Simulation summary

Task: estimate the HSE06 result for an O vacancy with added N near the interface of SiO2 on Si0.75Ge0.25(001) strained to Si (0.3 Å into the Si0.75Ge0.25 from interface 1) (remark: one site in one model).
Answer: net spin moment (charge state -1) 0.00 μB, length of the N atom's shortest bond, to Si (charge state -1) 1.628 Å and intrinsic atomic orbital (IAO) charge of the N atom (charge state -1) -1.16 e

Task: estimate the HSE06 result for a near-interface V_O–H complex for SiO2 on polar-face 4H-SiC (5.0 Å into the amorphous SiO2 from interface 1, the Si face (0001) of 4H-SiC against SiO2) (remark: one site in one model).
Answer: net spin moment (charge state +1) 0.00 μB, length of the H atom's shortest bond, to Si (charge state +1) 1.678 Å and intrinsic atomic orbital (IAO) charge of the H atom (charge state +1) -0.27 e

Q: What does HSE06 give for C_O with an additional H near the a-SiO2/a-InGaZnO4 interface, model 2 (3.7 Å from interface 1 on the amorphous InGaZnO4 side) (remark: one site in one model; the passivant doesn't stay bonded at the defect; its depth differs with its charge)?
A: The net spin moment (charge state +7) is 0.00 μB.

Task: estimate the HSE06 result for interstitial O near the interface of SiO2 on Si(110) (5.7 Å into the amorphous SiO2 from interface 2, bonded to 1 H + 1 O at charge 0, bonded to 1 H + 1 Si at charge -2) (remark: one site in one model).
Answer: net spin moment (charge state -2) 0.00 μB, length of the O atom's shortest bond, to H (charge state -2) 1.090 Å and intrinsic atomic orbital (IAO) charge of the O atom (charge state -2) -0.92 e

Task: estimate the HSE06 result for a Ga dangling bond (backed by three N) with added S near the interface of Si3N4 on the polar faces of GaN (0.6 Å into the GaN from interface 1, the Ga face, (0001), of GaN against Si3N4) (remark: one site in one model; the passivant also bonds to other atoms).
Answer: net spin moment (charge state 0) 1 μB, length of the S atom's shortest bond, to Ga (charge state 0) 2.197 Å, intrinsic atomic orbital (IAO) charge of the S atom (charge state 0) -0.08 e and largest Hirshfeld spin of one atom, on S (charge state 0) 0.57 μB